When gaseous Hf(NMe2)3(OAc) (name: (acetato)tris(dimethylamido)hafnium) is calculated with ωB97M-V//ωB97X-D3(BJ), the ΔE_relax (cation, neutral geometry → cation geometry) is -0.78 eV.